According to r2SCAN, tetragonal TiTa<sub>5</sub>W<sub>4</sub> [P4/mmm, tetragonal] has a volume scaling exponent of the magnetic moment of 5.21 and a hydrostatic bulk modulus of 223 GPa.